Within DFT-PBEsol, YCaCuNa$_2$S$_4$ (P$\bar{4}$2m, no. 111) is found to have a ΔE$_f$ of -1.19 eV atom⁻¹.